We ran PBEsol ΔSCF on HSE06 geometries on a Zn atom (bonded to 3 O at 1.86 to 1.92 Å; 1.8 Å from the defect's centre; at the interface) at an O vacancy with added 2 H (charge +4; 0.3 Å into the amorphous InGaZn4O7 from the interface) in a stack of amorphous InGaZn4O7 capped with amorphous Al2O3 (remark: atoms' shifts narrowly missed their lab check; one small model of the interface; includes a wider rearrangement of the stack; atoms move off their sites; the passivant doesn't stay bonded at the defect) and found that its zinc 2p binding energy minus its average over the interior of the amorphous InGaZn4O7 lacking the defect is 1.69 eV, its initial-state (IS) core-level shift ΔEIS of Zn 2p, with the mean binding energy inside the defect-free amorphous InGaZn4O7 taken as zero is 1.56 eV and its final-state shift ΔEFS(Zn 2p) vs. the mean line inside a-InGaZn4O7 without the defect is 0.13 eV.

We ran r2SCAN ΔSCF on a Zn atom (neighbours O at 1.94, 1.98, 1.99 and 2.14 Å; nearest metal Zn at 2.78 Å; 3.58 Å from the defect) at an O vacancy (charge +2; the missing O was bonded to 1 In, 1 Ga and 2 Zn; nearest metals Ga at 1.9 Å, In at 2.4 Å, Zn at 2.4 Å, Zn at 2.9 Å and Zn at 3.0 Å) in non-crystalline In–Ga–Zn oxide with [In]:[Ga]:[Zn] = 3:1:2 (remark: not checked against measurements; a learned potential made the glass; includes a lasting rearrangement of the glass; without the cell's charged background, about 0.2 eV higher per unit of positive charge) and found that its core-electron binding energy shift ΔCEBE of Zn 2p from the Zn mean in the defect-free film is 0.45 eV.

We ran HSE06 ΔSCF on r2SCAN geometries on a Zn atom (neighbours O at 1.93, 2.06, 2.11 and 2.44 Å; H at 1.71 Å; nearest metal Zn at 2.72 Å; 1.71 Å from the defect) at an O vacancy holding two H (charge 0; as two H on metals; the missing O was bonded to 2 In, 1 Ga and 1 Zn; nearest metals Ga at 2.1 Å, In at 2.2 Å, Zn at 2.3 Å, In at 2.5 Å and Zn at 3.2 Å) in InGaZnO4 in the amorphous state (remark: not checked against measurements; a learned potential made the glass) and found that its core-electron binding energy shift ΔCEBE of Zn 2p from the Zn mean in the defect-free film is -0.48 eV.

We ran r2SCAN ΔSCF on a Zn atom (neighbours O at 1.94, 1.97 and 2.09 Å; H at 1.67 Å; nearest metal Zn at 2.63 Å; 1.67 Å from the defect) at an O vacancy holding one H (charge +1; as H on metal; the missing O was bonded to 1 In and 2 Zn; nearest metals Zn at 1.8 Å, Zn at 1.9 Å, In at 2.8 Å, Zn at 2.8 Å and Zn at 3.3 Å) in non-crystalline In–Ga–Zn oxide with [In]:[Ga]:[Zn] = 1:1:2 (remark: not checked against measurements; a learned potential made the glass; without the cell's charged background, about 0.2 eV higher per unit of positive charge) and found that its core-electron binding energy shift ΔCEBE of Zn 2p from the Zn mean in the defect-free film is 0.23 eV.

When a Zn atom (neighbours O at 1.93, 2.00 and 2.01 Å; H at 1.65 Å; nearest metal Zn at 2.66 Å; 1.65 Å from the defect) at an O vacancy holding one H (charge -1; as H on metal; the missing O was bonded to 2 Ga and 1 Zn; nearest metals Ga at 1.6 Å, Ga at 1.7 Å, Zn at 2.1 Å, Zn at 2.6 Å and Zn at 3.5 Å) in a-Ga-Zn-O (cation ratio Ga:Zn = 1:2) is calculated with HSE06 ΔSCF on r2SCAN geometries (remark: not checked against measurements; a learned potential made the glass; metals trap two of the electrons, and in HSE06 such forms are almost never as stable as charge +1; without the cell's charged background, about 0.2 eV higher per unit of positive charge), the core-electron binding energy shift ΔCEBE of Zn 2p from the Zn mean in the defect-free film is -0.30 eV.

We ran r2SCAN ΔSCF on the Na-vacancy pair (Na_Zn–V_O) in zincite (zinc(II) oxide) (charge -1, atom: Zn with 3 O at 2.01 to 2.03 Å and 2 Zn at 2.72 to 2.73 Å, 1.7 Å from the defect) (remark: such values missed their lab check, which had only other elements) and found that its Zn 2p core-level shift relative to the perfect crystal is -0.06 eV, its Zn 2p initial-state CLS vs. defect-free bulk is 0.56 eV and its screening contribution to the Zn 2p binding-energy shift with respect to the pristine crystal is -0.62 eV.

When a metal with a share of the trapped electrons at interstitial H (charge -1; with two electrons trapped on metals) in a-In-Zn-O (cation ratio In:Zn = 1:1) is calculated with r2SCAN ΔSCF (remark: not checked against measurements; a learned potential made the glass; without the cell's charged background, about 0.2 eV higher per unit of positive charge; some sites may ionize in a larger cell; most sites include a lasting rearrangement of the glass; most sites are probably less stable than at charge +1), the average Zn 2p chemical shift at 6 zinc sites from the mean zinc binding energy in the defect-free film is -0.01 eV, the min. ΔBE(Zn 2p) (6 Zn sites, vs. mean Zn BE of the defect-free film) is -0.38 eV and the ΔBE(Zn 2p) relative to the Zn mean in the defect-free film (max of 6 Zn sites) is 0.21 eV.

We ran HSE06 ΔSCF on r2SCAN geometries on a Zn atom (neighbours O at 1.93, 1.98, 2.01 and 2.04 Å; nearest metal Zn at 3.02 Å; 3.02 Å from the defect) at interstitial H (charge +1; as a hydroxyl; nearest metals Ga at 2.4 Å, In at 2.4 Å, In at 2.7 Å, Zn at 2.8 Å and Zn at 3.0 Å) in non-crystalline In–Ga–Zn oxide with [In]:[Ga]:[Zn] = 2:1:2 (remark: not checked against measurements; a learned potential made the glass; without the cell's charged background, about 0.2 eV higher per unit of positive charge) and found that its core-electron binding energy shift ΔCEBE of Zn 2p from the Zn mean in the defect-free film is -0.05 eV.